Calculated properties

In₅BiSe [P3̄m1] by r2SCAN+rVV10 => volume 29.2 Å³ per atom
Ti₁₁CrGa₆ [P6̄2m] by r2SCAN => volume 15.9 Å³ per atom